Simulation summary

Crystal	Space group	System	Theory	Result	experiment
Fe2CaO4	Fd-3m, #227	-	r²SCAN	enthalpy of formation -2.0 eV/atom	Fe2CaO4 (Pnma): formation enthalpy = -363.47 kcal/mol (single crystal, 298 K)
CoW4Si	I422, #97	-	r²SCAN	atomic volume 14 A^3/atom	-
Ga3HgY2	Fmmm, #69	ISPIN = 1	r²SCAN	theoretical band gap 0.0 eV	-
Pt8Si3	Cmmm, #65	-	r²SCAN	ρ 16.12 g cm⁻³; formation energy ΔEcp relative to the most competing phases -24 meV/atom; cohesive energy per atom 6.06 eV/atom; total density of states (TDOS) at EF 0.31 per eV per atom	-
AgIO3	R-3, #148	-	r²SCAN	enthalpy of formation -0.3 eV/atom	AgIO3 (Pca21): formation enthalpy = -171.1 kJ/mol (298 K)
Ti2BaP2	I4/mmm, #139	-	r²SCAN	atomic volume 22 A^3/atom	-
LaGe2SbSe6	R3	-	rev-vdW-DF2	magnetic moment 0.0 μB/atom	-
IrLa2As2	P63/mmc, #194	-	r²SCAN	enthalpy of formation -1.4 eV/atom	-